1. Hf$_3$Al$_4$C$_6$ (R$\bar{3}$m): HSE06 calculated band gap 0.00 eV
2. KTlZnI$_4$ (P2$_1$/m): r2SCAN+rVV10 nearest neighbours (Zn–I) 2.60 Å, nearest neighbours (K–I) 3.46 Å, nearest neighbours (Tl–I) 3.52 Å
3. SrCuScTe2Se (Cmcm): r2SCAN+rVV10 field gradient Vzz (Te) 8.42 ×10²¹ V/m², field gradient's asymmetry (Te) 0.19, field gradient Vzz (Se) 6.19 ×10²¹ V/m², field gradient's asymmetry (Se) 0.33
4. Sc3Se3S (I4132): r²SCAN unscreened plasma energy of free electrons 2.74 eV, lowest plasmon 1.19 eV, width of clear window above plasmon 0.00 eV, sunlight absorbed by an opaque piece 69 %, daylight through a 10 nm film 57 %, mean interband ε2 from 800 to 2500 nm 3.6
5. Ba$_3$ZnSb$_2$O$_9$ (P6$_3$/mmc): r²SCAN field gradient Vzz (Zn) 0.22 ×10²¹ V/m², field gradient's asymmetry (Zn) 0.00, quadrupole coupling size (Zn) 0.654 MHz, highest NQR line (Zn) 0.196 MHz, field gradient Vzz (Sb) 1.76 ×10²¹ V/m², field gradient's asymmetry (Sb) 0.00
6. UCs₂Br₂F₄ (Immm): r2SCAN+U shifted to the HSE06 gap refractive index at 589 nm (along a) 1.59, refractive index at 589 nm (along b) 1.58, refractive index at 589 nm (along c) 1.64
7. C₈H₁₉AlCl₂N₂ (P2₁): HSE06 calculated least direct gap 5.46 eV, calculated band gap with spin-orbit coupling 5.38 eV
8. CsNi(SeO$_4$)$_2$ (R$\bar{3}$): r2SCAN+U nearest neighbours (Se–O) 1.62 Å, nearest neighbours (Ni–O) 1.96 Å, nearest neighbours (Cs–O) 3.12 Å